DFT results

r²SCAN+rVV10 gives an orthorhombic HfCoSi₃(100) slab in Cmmm (5.7 Å slab) an electron work function of 4.82 eV.